Simulation summary

According to HSE06, interstitial Ru in diamond cubic Si (space group Fd-3m) (charge 0, spin 1, about Td symmetry, nucleus: Ru with 10 Si at 2.43 to 2.74 Å, part of the defect and with the most spin) (remark: not checked against measurements) has a quadrupole coupling eQVzz/h of ¹⁰¹Ru of 0.00 MHz.

At the r2SCAN on HSE06 geometries level, interstitial Ru in monoclinic HfO2 (space group P2_1/c) (charge +2, spin 1, about Ci symmetry, nucleus: Ru with 4 O at 2.00 Å and 2 Hf at 2.56 to 2.57 Å, part of the defect and with the most spin) (remark: not checked against measurements; the ground state is unsure) shows a quadrupole coupling eQVzz/h of ¹⁰¹Ru of 182 MHz.